Calculated properties

When CdTe₂Zn (space group R3m) (under biaxial strain of -3.6% in the (0001) plane, other dimensions fixed) is calculated with DFT-PBE, the lowest zone-centre optic mode frequency (negative when imaginary) is 28.31 cm^-1.
When CHfN₂Ti₂ (space group I4/mmm) is calculated with DFT-PBEsol, the lowest zone-centre optic mode frequency (negative when imaginary) is 188.4 cm^-1.